With r²SCAN, we obtain for an O atom (bonded to 2 In and 2 Zn; to 1 In, 1 Ga and 1 Zn without the defect; 3.52 Å from the defect) at interstitial H (charge -1; as a hydroxyl; nearest metals In at 2.5 Å, In at 2.5 Å, In at 2.8 Å, Zn at 2.8 Å and In at 3.0 Å) in a-InGaZnO$_4$ (cooling rate 270 K/ps) (remark: such values missed their lab check; a learned potential made the glass; metals trap two of the electrons, and in HSE06 such forms are almost never as stable as charge +1; the sign means little, as η is near 1) an oxygen-17 quadrupolar coupling C_Q of 1.63 MHz and an EFG tensor asymmetry of 0.99.